Compound & Space group & Case & Functional & Remark & Result & observed \\
\hline
ordered Sc$_{0.2}$In$_{0.4}$Ga$_{0.4}$N & Imm2, orthorhombic & - & r²SCAN & - & Debye temperature (elastic) 464.1 K & - \\
In$_{5}$N$_{2}$As$_{2}$Sb & R3m, rhombohedral & -2% [0001] uniaxial strain & GGA-PBEsol & - & volume 23.5 Å³/atom & - \\
NiCuIn$_{2}$Bi$_{4}$ & P3m1, trigonal & - & r²SCAN & - & crystallographic density D$_{x}$ 9.600 g/cm3; average nearest-neighbor distance 2.842 Å; cell length a 4.391 Å; length of lattice vector c 12.30 Å; mean distance d$_{avg}$ of the 8 nearest atoms from the Ni site 2.774 Å & - \\
ordered Mg$_{0.5}$Zn$_{1.5}$LaAl$_{2}$ & P$\bar{4}$m2, tetragonal & - & HSE & without LO-TO splitting & highest Γ-point phonon frequency 326 1/cm & - \\
MnAu$_{3}$Mg & P2$_{1}$/m, monoclinic & - & HISS & - & calculated energy band gap 0.00 eV & - \\
LaReIn5 & P4/mmm & - & r²SCAN & - & volume 24.8 Å³/atom & - \\
B$_{2}$Al$_{5}$As$_{4}$Bi$_{3}$ & R3m, rhombohedral & under 4 GPa pressure & r²SCAN & - & cell length a 3.966 Å; length of lattice vector c 69.47 Å; crystallographic density D$_{x}$ 5.703 g/cm3; average nearest-neighbor distance 2.390 Å; d$_{min}$(B–first shell) 2.331 Å; d$_{max}$ from B to its first coordination shell 2.412 Å & - \\
MoS$_{2}$ & P$\bar{6}$m2, hexagonal & - & TASK & - & calculated energy band gap 1.20 eV & - \\
L12 TiCo$_{3}$ & Pm$\bar{3}$m, cubic & uniaxial ε_[111] = +2.4%, ε$_{⊥}$ = 0 & GGA-PBEsol & doubtful & magnetic moment per atom 0.69 Bohr magnetons per atom & - \\
Be$_{4}$FeSi & F$\bar{4}$3m, cubic & - & LAK & - & formation energy from the elements -0.05 eV atom⁻¹ & - \\
Zr$_{7}$Te & Fm$\bar{3}$m, cubic & - & r²SCAN & - & volume 22.6 Å³/atom & - \\
AuCd-type NbPt & - & - & GGA-PBEsol & - & calculated energy band gap 0.00 eV & NbPt (phase not stated): band gap = 0 eV (a metal, no gap) \\
In$_{4}$Ga$_{2}$Sb$_{3}$As$_{3}$ & P$\bar{4}$m2, tetragonal & - & PET-MAD-S 1.6 (machine-learned potential) & - & elastic stiffness coefficient c$_{44}$ 35.17 GPa; ν (Hill average) 0.278; theoretical Vickers hardness (H$_{v}$, empirical model) 3.983 GPa; aggregate compressional wave velocity V$_{P}$ 3.928 km/s; polycrystalline transverse sound velocity 2.178 km/s; Debye temperature (elastic) 233.6 K & - \\
Pd$_{5}$Cu$_{3}$ & I4mm, tetragonal & lattice parameters set to Ag$_{5}$Cu$_{3}$ values & vdW-DF-cx & - & DOS near E$_{F}$ (about ±0.2 eV) 1.147 states/eV per atom & - \\
ordered Ta$_{0.25}$Nb$_{0.75}$As$_{0.25}$P$_{0.75}$ & Cm, monoclinic & (001) plane strained biaxially by -3% & GGA-PBEsol & - & volume 15.4 Å³/atom & - \\
Sb$_{2}$O$_{3}$ & P2$_{1}$/c, monoclinic & - & optB88-vdW & doubtful: it relaxed to a cell whose proportions differ from the given one's by over 8% & formation energy from the elements -1.40 eV atom⁻¹ & Sb4O6 (senarmontite, Fd-3m): formation enthalpy = -344.3 kcal/mol (298 K) \\